r2SCAN+rVV10 predicts that a polar o-phase (Pca21) ZrO₂ (011) film with 8 layers of metal ions and vacuum on both sides (bulk P along [001], NH-substituted surfaces (3 O replaced per 38 Å² on each)) (remark: not checked against measurements; includes the effect of the field from its faces' net charge) has a magnitude of the excess shear stress per face along the 5.27 Å cell edge of 0.42 N/m.